- the reaction Ru(C2H5)Cp(CO)2* + O* → Ru(C2H4)Cp(CO)2* + OH* on Ru(10-11): harmonic transition-state theory on optB88-vdW//rev-vdW-DF2 (remark: the same calculation in rev-vdW-DF2 missed its lab check on barriers; the barrier may be far too high, as the path may not begin at the reactant's lowest pose; only an estimate, as no saddle converged; further bonds break past the saddle) base-10 logarithm of the per-site forward rate constant in s⁻¹ at 200 °C and unit coverages 1.0, base-10 logarithm of the per-site forward rate constant in s⁻¹ at 300 °C and unit coverages 3.0, base-10 logarithm of the per-site forward rate constant in s⁻¹ at 400 °C and unit coverages 4.5
- intermediate of the gas-phase protolysis Pt(acac)2 + (CH3)3CNH2 → Pt((CH3)3CNH)(acac) + Hacac, singlet, whose only reacting bonds are the old H-N and the new Pt-N, off the path; Hacac: acetylacetone (enol), acac: acetylacetonate: ωB97X-D3(BJ) H-O internuclear distance for the bond formed in going from reactants to products 1.94 Å, Mayer bond order (MBO) of the H–O bond created during the reaction 0.08
- a 3-atom Re cluster on bare monoclinic HfO2(-111): r2SCAN+rVV10 (remark: this method missed its lab check; reactions weren't searched for, so a lower one may exist) energy of the configuration with broken surface bonds relative to the lowest-energy intact one -0.29 eV
- cleavage of CH$_{3}$CH(CH$_{3}$)CH$_{3}$* into CH$_{3}$CH(CH$_{2}$)CH$_{3}$* and H* on Al/Cu-terminated η2-CuAl(001) (setting with b shortest and a longest): harmonic transition-state theory on rev-vdW-DF2 (remark: this method missed its lab check on barriers) log10 of the rate constant of the forward reaction in s⁻¹ at 200 °C -1.5, log10 of the rate constant of the forward reaction in s⁻¹ at 300 °C 0.8, log10 of the rate constant of the forward reaction in s⁻¹ at 400 °C 2.5, lg(k$_{rev}$/s⁻¹) at 300 °C, site-normalised, unit coverages 0.6, log10 of the reactive uptake coefficient per gas-surface collision at T = 300 °C -11.1
- transition state of the gas-phase ligand exchange Rh(C2H4)2(acac) + GeH4 → RhH(C2H4)2 + GeH3OC(CH3)(CHC(CH3)(O)), singlet path, step 1 of 2; acac: acetylacetonate: ωB97X-D3(BJ) Ge-O internuclear distance for the bond formed in going from reactants to products 3.03 Å, Mayer bond order (MBO) of the Ge–O bond created during the reaction 0.00
- O$_{2}$ adsorbate on c(2×2) Cl/Cu(100), 0.5 ML Cl at fourfold hollows, adsorbed without dissociation, 0.99/nm²: r2SCAN+rVV10 energy cost of deforming the surface to its adsorbed geometry 0.00 eV, deformation energy of the adsorbate 0.00 eV, interaction energy (E$_{int}$) of the distorted fragments, adsorbate and surface -0.12 eV, nonlocal correlation contribution to the adsorption energy (dispersion) -0.08 eV, zero-point energy change upon adsorption (ΔZPE) 0.01 eV, highest harmonic wavenumber of the adsorbate 1620 cm-1
- MgO (magnesia), Li-on-Mg substitution paired with a Sc-on-Mg substitution, charge +1, spin 1/2, about Cs symmetry, nucleus: O with 1 Sc at 2.06 Å, 4 Mg at 2.09 to 2.14 Å and 1 Li at 2.22 Å, 3.01 Å from the atom with the most spin, mean of 2 alike: HSE (remark: HSE06, which gave the structure, may spread the hole too far) ¹⁷O principal hyperfine coupling constant (smallest in magnitude) 2.31 MHz, ¹⁷O principal hyperfine coupling constant (middle by magnitude) 2.34 MHz, ¹⁷O HFC principal value A$_{ii}$ (greatest in magnitude) -8.14 MHz, core contribution to the ¹⁷O Fermi contact term 2.78 MHz
- bare 4H-SiC(11-20), C atom (bonded to 3 H and N; one of 8 alike) of intact adsorbed Hf(NMe2)4, coverage 0.93 per nm²: r2SCAN ΔSCF on r2SCAN+rVV10 geometries (remark: its lab check passed, but had no case like this; partly dissociated, with a bond stretched by over 18%) C 1s core-level binding energy (CLBE, from the surface's pre-adsorption vacuum level, aligned to one measured peak) 291.54 eV, ΔE$_{B}$(C 1s) relative to the substrate line 3.73 eV, C 1s core-level shift excluding final-state screening, relative to the same line of the substrate 2.23 eV, core-hole screening contribution to the C 1s BE shift relative to the substrate signal 1.50 eV
- borosilicate glass with four B to 15 Si (modelled as Si30B8O72), one NH3 molecule, at one cell's lowest site, centred 2.13 Å from the nearest atom of the undisturbed glass, closest contact N to B 1.64 Å: r2SCAN+rVV10 (remark: not checked against measurements; the glass is a bond-switching model) E$_{sol}$ (vs. free gas, < 0 if bound) -1.05 eV, ΔZPE of dissolution 0.18 eV
- amorphous oxide of Ga and Zn in the atomic ratio 1:5, O atom (bonded to 1 Ga and 3 Zn; 3.09 Å from the defect) at an O vacancy (charge 0; the missing O was bonded to 1 Ga and 3 Zn; nearest metals Ga at 1.5 Å, Zn at 1.6 Å, Zn at 2.7 Å, Zn at 2.8 Å and Zn at 3.1 Å): r²SCAN (remark: not checked against measurements; a learned potential made the glass; with the core hole its sign may differ) initial-state O 1s core-level binding energy shift relative to the O average in the defect-free film 0.07 eV, initial-state contribution to the O 1s binding energy shift, referenced to the same atom with no defect present -0.38 eV
- elementary step MoO$_{2}$(acac)2(ads) → MoO(acac)2(ads) + O(ads) on H-precovered Mo(321) (7.8 H per nm²), 1.67 nm² cell, acac: acetylacetonate: rev-vdW-DF2 (remark: this method missed its lab check on clean surfaces' barriers; the barrier may be far too high, as the path may not begin at the reactant's lowest pose; the clean surface was searched harder than the layer; no saddle was found on the path) adsorbate-induced change in the proposed pathway's maximum energy with respect to the clean surface (gas reference) 1.05 eV
- CH$_{3}$CH$_{2}$I* → CH$_{3}$CHI* + H* on acac-precovered Rh(111) (1.9 acac/nm²), 1.57 nm² cell, acac: acetylacetonate: harmonic transition-state theory on r2SCAN+rVV10//rev-vdW-DF2 (remark: the same calculation in rev-vdW-DF2 missed its lab check on clean surfaces' barriers; the slab's lower magnetic state isn't used) log10 of the rate constant of the forward reaction in s⁻¹ at 200 °C 5.6, log10 of the rate constant of the forward reaction in s⁻¹ at 300 °C 6.7, log10 of the rate constant of the forward reaction in s⁻¹ at 400 °C 7.5, lg(k$_{rev}$/s⁻¹) at 300 °C, site-normalised, unit coverages 6.2
- regular Si-O bond near the interface of HfO2/nitrided SiO2 on Si(001), 1.4 Å into the amorphous SiO2 from interface 2, the first interface of SiO2 with HfO2, total charge 0, reaction: among the atoms of Si-O + a free H atom, a step that breaks Hf-O and Hf-O and forms Hf-O, Hf-O, Hf-O and O-H: LC-ωPBE + transition-state theory with a kT/h prefactor (remark: one path at one site in one model; a more direct path may be much lower; the path may cross electronic states; may include a change elsewhere in the stack; not checked against measurements) log10 of the forward rate constant (s⁻¹) from the ZPE-corrected barrier at 125 °C -5.9, log10 of the forward rate constant (s⁻¹) from the ZPE-corrected barrier at 400 °C 2.0
- underdense amorphous InGaZnO$_{4}$ of density 5.24 g/cm³, hydroxyl's O at interstitial H (charge -1; with two electrons trapped on metals): HSE06 ΔSCF on r2SCAN geometries (remark: a learned potential made the glass; without the cell's charged background, about 0.2 eV higher per unit of positive charge; some sites may ionize in a larger cell; some sites aren't minima in HSE06; most sites include a lasting rearrangement of the glass; most sites are probably less stable than at charge +1) site-averaged O 1s CLS (34 sites, site BE minus mean O BE in the defect-free film) 1.02 eV, O 1s chemical shift with respect to the average O 1s binding energy in the defect-free film, lowest of 34 sites 0.00 eV, highest of 34 site-resolved oxygen 1s binding-energy shifts, with the oxygen mean in the defect-free film taken as zero 1.76 eV
- bilayer of α-In2Se3-type In2Te3 (fourfold side up) on α-In2Se3-type In2Te3 (fourfold side down) with its upper layer shifted 5/6 of the cell's long diagonal from AbBcA AbCcA stacking, sites lettered from the bottom, anions in capitals, AbBcA BcAaB is at 1/3: r2SCAN+rVV10 (remark: not checked against measurements; a layer's own planes slip at some shifts, so it may keep its form only by symmetry) E$_{rel}$ (reference: AbBcA BcAaB stacking) 77.76 meV per unit cell, d$_{int}$ (distance between the layers' facing atomic planes) 3.636 Å
- the gas-phase abstraction Cu(Me-amd) + H → Cu(CH3NC(CH3)NCH2) + H2, Me-amd: N,N'-dimethylacetamidinate: PW6B95-D3(BJ)//ωB97X-D3(BJ) (remark: the same calculation in ωB97M-V missed its lab check on activation energies) ΔH‡(298 K) relative to separated reactants on the doublet surface -82.0 kJ mol⁻¹
- Si-doped InN (P63mc, 6.25% of In sites substituted, 2.0×10²¹ cm⁻³), neutral dopants in a periodic supercell, undoped r2SCAN lattice parameters, without SOC: TASK on r2SCAN geometries (remark: the same calculation in HSE06 missed its lab check) cc component of the optical mass tensor for undoped host bands rigidly filled to the same electron density 0.498 m_e, optical effective mass perpendicular to the c axis (undoped host, rigid bands, same electron concentration) 0.539 m_e
- N single adatom on anatase TiO$_{2}$ (101), no adsorbates: rev-vdW-DF2 (remark: the same calculation in r2SCAN+rVV10 missed its lab check on barriers; it may desorb before it hops) activation energy for adatom hopping in the second easiest direction 2.560 eV
- elementary step SiH$_{2}$Cl$_{2}$* → SiHCl$_{2}$* + H* on the Co/Si-terminated CoSi(100) surface precovered by 0.6 iPr-dad nm⁻², 1.56 nm² cell, iPr-dad: 1,4-diisopropyl-1,4-diazabutadiene: RPBE//rev-vdW-DF2 (remark: not checked against measurements; an adsorbed state may be short-lived) energy of reaction with all species adsorbed separately 0.25 eV
- GaN (gallium(III) nitride), Ge-on-Ga substitution paired with interstitial N, charge +1, spin 1/2, about C1 symmetry, nucleus: Ge with 4 N at 1.80 to 1.88 Å, part of the defect, 2.66 Å from the atom with the most spin: HSE Voronoi atomic spin population ρ 0.022 electrons, PAW-sphere s spin population of the atom 0.007 electrons, integrated p spin density inside the atomic PAW sphere 0.017 electrons, d-projected spin magnetization within the atom's PAW sphere 0.006 electrons
- post-reactive complex for WH$_{3}$F$_{3}$ + AlH$_{3}$ → WH$_{4}$F$_{2}$ + AlH$_{2}$F (ligand exchange, gas phase), spin multiplicity 1: PBE0-D3(BJ)//ωB97X-D3(BJ) (remark: not checked against measurements) 298 K enthalpy referenced to the isolated reactants -254.9 kJ mol⁻¹
- activated complex in the gas-phase conversion of WCl$_{5}$ and Si(NH$_{2}$)(OSiH$_{3}$)$_{3}$ into W(NHSi(OSiH$_{3}$)$_{3}$)Cl$_{4}$ and HCl, doublet path; second reactant: a molecular model of an amino group on oxide; surface modeled: silicon oxynitride: ωB97X-D3(BJ) imaginary frequency ν‡ (absolute value) 579 cm-1, overall charge on the first reactant's atoms by Hirshfeld (stockholder) partitioning 0.06 e, sum of atomic spin populations over the first reactant 0.99
- rock salt-type Al$_{0.67}$Sc$_{0.33}$N:Zn,Ti (2.08% Zn, 2.08% Ti, relative to all cations), cell and ions relaxed to zero stress, single Al$_{30}$Sc$_{16}$TiZnN$_{48}$ SQS cell: r2SCAN+rVV10 effective CN of Ti 5.9, average bond length of Ti 2.069 Å, effective CN of N 5.8, average bond length of N 2.099 Å
- TiSi (titanium monosilicide) in Pnma, No. 62, vacancy-mediated migration of Zn, on the Si site, paired with a V_Si, axes b < c < a: r²SCAN net atomic charge of Zn from Bader analysis, lowest-energy state -0.94 e, μ(Zn) in the lowest-energy state 0 Bohr magnetons, ΔV$_{rel}$ (ground state) -0.7 Å^3, shortest Zn-Si distance in the lowest-energy state 2.38 Å, shortest Zn-Ti distance in the lowest-energy state 2.61 Å
- Ta$_{2}$AlC in P6$_{3}$/mmc, No. 194, Mo-on-Al substitution: r²SCAN local magnetic moment on Mo 0 Bohr magnetons, relaxation volume 2.9 Å^3, closest Mo-Ta contact 2.86 Å, closest Mo-Al contact 3.00 Å
- H-covered GaP(001), 2×2 reconstructed, neutral S atom on P's site, one H atom per surface dimer, 1.18 nm² supercell: rev-vdW-DF2//r2SCAN+rVV10 (remark: r2SCAN+rVV10 missed its lab check) segregation energy, atomic layer 9 → atomic layer 7 (negative values favor segregation) -0.05 eV
- wurtzite AlN with In on 12.5% of the cation sites and Gd on 12.5% of the cation sites, stress-free, one quasi-random Al36In6Gd6N48 cell, uniform polarization reversal through the layered hexagonal structure: r²SCAN (remark: not checked against measurements) ferroelectric switching barrier 281.9 meV per formula unit, end-point energy difference of the switching path (final minus initial) at fixed dopant arrangement 1.9 meV per formula unit, spontaneous polarisation along c, taken as half the switched charge 121.2 μC/cm2
- V_O + H near the interface of a-Al$_{2}$O$_{3}$ on a-SiO$_{2}$, depth in a-SiO$_{2}$ = 1.7 Å, relative to interface 1: HSE (remark: one site in one model; the passivant doesn't stay bonded at the defect; not checked against measurements) E$_{b}$ (positive if bound) vs. interstitial H 4.3 Å into amorphous SiO$_{2}$, E$_{F}$ at the valence band maximum of amorphous Al$_{2}$O$_{3}$ -0.12 eV
- α-cristobalite SiO2(101) with 4.9 single silanols per nm², reaction O-SiHCl2* + NH3 → O-SiHCl(NH2)* + HCl (co-reactant's ligand exchange; following O-H* + SiHCl3 → O-SiHCl2* + HCl; the grafted Si is bonded to one O of the surface), 1.63 nm² cell: RPBE//r2SCAN+rVV10 (remark: r2SCAN+rVV10 missed its lab check on barriers) E$_{a}$, largest rise from a local minimum to a saddle point 0.67 eV, energy of the transition state above the separated reactants 0.36 eV, E$_{rev}$‡, largest minimum-to-saddle rise 0.21 eV
- the aqueous cleavage of the B-N bond of B(NH2)2-NHB(NH2)2 (a cluster model of boron nitride) by HF with H3O⁺, 3 further explicit waters, etchant at 1 mol/L, its parts already together, associative path: ωB97M-V/C-PCM//B3LYP-D4 (remark: this method missed its lab check; in ωB97M-V/SMD it lies below a neighboring minimum, so is no barrier from that side) ΔG(TS3, H transfer) vs. separated reactants at 25 °C -61.1 kJ mol⁻¹, Gibbs free energy of the fourth transition state (H transfer) relative to the separated reactants at 25 °C -64.0 kJ mol⁻¹
- hydroxylated hexagonal La2O3(0001), with 10.0 OH per nm², etch step *La + *OH + HF(g) → *La-F + H2O(g) (HF turning OH into H2O), 1.20 nm² slab model: rev-vdW-DF2//r2SCAN+rVV10 (remark: not checked against measurements; a better way to the gas may need less; the surface has many forms, and lower ones may exist; the surface is metastable, as it has a lower form) energy required to desorb the volatile reaction product 0.57 eV
- F-43m GaSb containing 5.5×10²⁰ cm⁻³ of Cd_Ga defects (3.12% of Ga sites), periodic doping, neutral charge state, lattice vectors held at pristine r2SCAN+rVV10 values, SOC off: r²SCAN (remark: not checked against measurements) host-core-aligned shift of the valence band maximum (VBM) with doping 0.089 eV, VBM spectral weight 96 %, Cd-projected weight of the valence-band edge 1.7 %, ΔE$_{C}$ on doping (host-core aligned) 0.064 eV, conduction-band-edge spectral weight after doping 95 %, Cd character of the CBM 0.2 %